| formula | symmetry | case | functional | result |
|---|---|---|---|---|
| M-type gadolinium orthotantalate | #15 | N-for-O substitution (N_O) (3-fold site), 1 in every 16 substituted | vdW-DF2 | total magnetization of the cell 29 μ_B; largest atomic spin magnetic moment 6.761 μ_B |
| Cl1 Cu1 O2 Sr2 | #166 | neutral vacant Cl site (Va_Cl), calculated in a cell of 24 atoms | r2SCAN meta-GGA | mean radial displacement of the defect's first coordination shell (positive outward) -0.002 angstrom; maximum host-atom displacement 0.005 angstrom |